Calculated properties

At the r2SCAN level, Cs2Ag4BrCl5 in Amm2, no. 38 shows a density of 4.206 g/cm3, an average nearest-neighbor distance ⟨dNN⟩ of 2.751 Å, a lattice constant a of 5.742 Å, a b lattice parameter of 9.882 Å, a unit cell dimension c of 13.28 Å and an average bond length from Br to its 2 closest atoms of 2.817 Å.

At the HSE06 level, K2SBrCl5 in I4mm, no. 107 shows a density of 2.463 g/cm3, an average nearest-neighbor distance ⟨dNN⟩ of 2.590 Å, a lattice constant a of 7.044 Å, a unit cell dimension c of 9.985 Å, an average distance from Cl to the nearest atom of 2.302 Å and an average distance from Br to the nearest atom of 2.460 Å.

At the HSE06 level, Ba6TiO8 in Fm-3m, no. 225 shows a density of 5.544 g/cm3, an average nearest-neighbor distance ⟨dNN⟩ of 2.372 Å, a lattice constant a of 10.62 Å and an average bond length from Ba to its 6 closest atoms of 2.701 Å.

According to r2SCAN, Si2GeC2 in Cm has a density of 4.128 g/cm3, an average nearest-neighbor distance ⟨dNN⟩ of 1.949 Å, a lattice constant a of 17.15 Å, a b lattice parameter of 3.198 Å, a unit cell dimension c of 4.654 Å and an angle β between the conventional lattice vectors a and c of 105.6 degrees.

At the r²SCAN+D3(BJ) level, Ta3NbSeS11 in Pm shows a density of 5.870 g/cm3, an average nearest-neighbor distance ⟨dNN⟩ of 2.451 Å, a lattice constant a of 9.441 Å, a b lattice parameter of 3.384 Å, a unit cell dimension c of 9.837 Å and an angle β between the conventional lattice vectors a and c of 106.1 degrees.

According to HSE06+D3, AlIn5Ga2Te4Se4 in Pm, no. 6 has a density of 5.214 g/cm3, an average nearest-neighbor distance ⟨dNN⟩ of 2.648 Å, a lattice constant a of 7.057 Å, a b lattice parameter of 4.068 Å, a unit cell dimension c of 17.54 Å and an angle β between the conventional lattice vectors a and c of 97.62 degrees.

According to r2SCAN, Mn2FePtPd8 in Cm, no. 8 has a density of 11.43 g/cm3, an average nearest-neighbor distance ⟨dNN⟩ of 2.725 Å, a lattice constant a of 9.529 Å, a b lattice parameter of 5.492 Å, a unit cell dimension c of 6.733 Å and an angle β between the conventional lattice vectors a and c of 90.19 degrees.

At the r2SCAN level, CaNbVO6 in Cm shows a density of 3.975 g/cm3, an average nearest-neighbor distance ⟨dNN⟩ of 1.854 Å, a lattice constant a of 9.643 Å, a b lattice parameter of 3.710 Å, a unit cell dimension c of 7.182 Å and an angle β between the conventional lattice vectors a and c of 114.5 degrees.

According to r2SCAN, ZnCdAs2O7 in P1, no. 1 has a density of 5.215 g/cm3, an average nearest-neighbor distance ⟨dNN⟩ of 1.773 Å, a lattice constant a of 4.796 Å, a b lattice parameter of 5.544 Å, a unit cell dimension c of 5.545 Å and an average bond length from Zn to its 5 closest atoms of 2.094 Å.

According to r2SCAN, La2Y2Sb3Bi in I4/mmm, no. 139 has a density of 6.456 g/cm3, an average nearest-neighbor distance ⟨dNN⟩ of 3.194 Å, a lattice constant a of 6.428 Å, a unit cell dimension c of 12.82 Å, an average bond length from La to its 6 closest atoms of 3.211 Å and an average bond length from Y to its 6 closest atoms of 3.211 Å.

According to PBEsol, Co2PdAu5Ni6 in C2 has a density of 14.06 g/cm3, an average nearest-neighbor distance ⟨dNN⟩ of 2.506 Å, a lattice constant a of 4.371 Å, a b lattice parameter of 19.85 Å, a unit cell dimension c of 4.370 Å and an angle β between the conventional lattice vectors a and c of 103.4 degrees.

According to r2SCAN, TaVPt4Ni2 in C222, no. 21 has a density of 16.66 g/cm3, an average nearest-neighbor distance ⟨dNN⟩ of 2.659 Å, an average bond length from Ta to its 12 closest atoms of 2.717 Å and an average bond length from V to its 12 closest atoms of 2.705 Å.

According to r2SCAN, ZrPtPd4 in F-43m has a density of 12.19 g/cm3, an average nearest-neighbor distance ⟨dNN⟩ of 2.722 Å, a lattice constant a of 7.294 Å and an average bond length from Pd to its 6 closest atoms of 2.579 Å.

According to r2SCAN, Zr2Ti2Nb2Ni9 in P1, no. 1 has a density of 8.069 g/cm3, an average nearest-neighbor distance ⟨dNN⟩ of 2.486 Å, a lattice constant a of 6.003 Å, a b lattice parameter of 6.031 Å, a unit cell dimension c of 7.057 Å and an average bond length from Nb to its 12 closest atoms of 2.695 Å.

According to PBEsol, EuIrPt in Imma, no. 74 has a density of 16.33 g/cm3, an average nearest-neighbor distance ⟨dNN⟩ of 2.830 Å, a lattice constant a of 5.347 Å, a b lattice parameter of 5.367 Å, a unit cell dimension c of 7.646 Å and an average bond length from Pt to its 6 closest atoms of 2.688 Å.

At the HSE06 level, Rh4BiP3S4 in R3, no. 146 shows a density of 7.279 g/cm3, an average nearest-neighbor distance ⟨dNN⟩ of 2.259 Å, a lattice constant a of 8.257 Å, a unit cell dimension c of 9.758 Å, an average bond length from Bi to its 4 closest atoms of 2.524 Å and an average bond length from P to its 4 closest atoms of 2.324 Å.